GGA-PBEsol gives the (110) facet of MnFe3Co (space group Imm2) (6.0 Å film) (remark: doubtful) a surface energy of 2.90 J/m2.
r²SCAN predicts that the (110) facet of Mn3P (space group I-4) (12.4 Å film) (remark: doubtful) has a surface energy of 1.39 J/m2.